Within PET-MAD-S 1.6 (machine-learned potential), BeCd2ZnS4 (beryllium cadmium zinc sulfide) (space group R3m) is found to have a formation energy per atom of -0.9 eV/atom.
SrZn2AlGe (strontium zinc aluminum germanide) (space group I4mm) was studied in MS-PBEl, where its formation energy per atom equals -0.3 eV/atom.
intermetallic AuInPd2 (space group Pmm2) was studied in PET-OMAD-S (machine-learned potential), where its formation energy per atom equals -0.3 eV/atom.
Within r2SCAN meta-GGA, CsIrS2 (cesium iridium sulfide) (space group R3m) is found to have a formation energy per atom of -0.8 eV/atom.
Within SCAN+rVV10, Ba4S3Se (space group Pm-3m) is found to have a formation energy per atom of -2.4 eV/atom.
Within DFT (PBEsol), intermetallic Mg2PdGa3 (space group Pmm2) is found to have a formation energy per atom of -0.4 eV/atom.
Al6AsP5 (space group C222) was studied in BEEF-vdW, where its formation energy per atom equals -0.6 eV/atom.
AsCa3I2MgP (space group Pm) was studied in r2SCAN meta-GGA, where its formation energy per atom equals -1.5 eV/atom.
CuAu3I4 (copper gold iodide) (space group P-43m) was studied in PBEsol+SOC (remark: doubtful: it includes the strain energy of another functional's geometry), where its formation energy per atom equals -0.1 eV/atom.
Within PET-OMat-S (machine-learned potential), Ga3AlN3P (space group R3m) is found to have a formation energy per atom of -0.5 eV/atom.
intermetallic NbWIr2 (space group Pmmm) was studied in AM05, where its formation energy per atom equals -0.4 eV/atom.
BaAlGaPo4 (space group I222) was studied in r2SCAN+rVV10, where its formation energy per atom equals -0.7 eV/atom.